r²SCAN+rVV10 gives the etch step PF3(g) → F (on 1 Sn) + PF2 (on 1 O and 1 Sn) (PF3 breaking its P-F bond) on bare rutile SnO2(110) (1.29 nm² cell) (remark: sensitive to the slab's thickness; charges from the smooth valence density) a Bader charge of the reacting Sn atom at the transition state of 2.60 e, a Bader charge of the reacting O atom at the transition state of -1.30 e, a Bader charge of the reacting P atom at the transition state of 2.30 e and a Bader charge of the reacting F atom at the transition state of -0.73 e.